Calculated properties

Compound, Space group, Functional, Result
orthorhombic Cr2S2ICl, "Pmm2, #25", r2SCAN+rVV10, calculated band-gap energy 0.81 eV
monoclinic Au2BeAl, "P21, #4", PBE, net magnetization 0.00 μ_B/atom